Calculated properties

triclinic CuAgBi2O4 [P1, #1] by r2SCAN meta-GGA => density 7.325 g/cm^3, mean nearest-neighbor separation 2.106 Å, lattice parameter a 4.309 Å, length of lattice vector b 5.410 Å, length of lattice vector c 7.443 Å, ⟨d⟩ from the Bi site to its 3 NNs 2.174 Å
triclinic C34H54Se2 [P-1, #2] by HSE06+D3 => density 1.371 g/cm^3, mean nearest-neighbor separation 1.130 Å, lattice parameter a 4.092 Å, length of lattice vector b 6.084 Å, length of lattice vector c 30.64 Å, ⟨d⟩ from the Se site to its 2 NNs 1.881 Å
trigonal Li2TeCl6 [P-31m, #162], P-31m order with 33% unlike pairs by r2SCAN+D3(BJ) => density 3.096 g/cm^3, mean nearest-neighbor separation 2.575 Å, lattice parameter a 6.737 Å, length of lattice vector c 9.666 Å
orthorhombic Zr2VGe6 [C222, #21] by r2SCAN meta-GGA => density 7.297 g/cm^3, mean nearest-neighbor separation 2.670 Å, lattice parameter a 5.019 Å, length of lattice vector b 8.793 Å, length of lattice vector c 6.901 Å, ⟨d⟩ from the V site to its 10 NNs 2.807 Å